compound & case & theory & remark & result \\
\hline
CsCl-type RuAl(110) / one sheet of h-BN / CsCl-type RuAl(110) junction & listed from the bottom up, matched at 5:12:5 surface cells, strained by up to 1.4%, each crystal's close-packed rows turned from the last one's by 5° then 5°, taking the sheet's zigzag rows & rev-vdW-DF2 & the same calculation in r2SCAN missed its lab check; an idealized interface; a layer is distorted or partly rebuilt & work of adhesion (between the lower RuAl and the h-BN) 0.78 J/m² \\
the CsCl-type IrAl(110) / 4 atomic planes of bcc Ta(110) / CsCl-type IrAl(110) junction & listed from the bottom up, matched at 4:6:4 surface cells, strained by up to 3.1%, each crystal's close-packed rows turned from the last one's by 16° then 16° & DFT (r2SCAN) & this method missed its lab check; an idealized interface & work of adhesion (between the lower IrAl and the Ta) 4.36 J/m² \\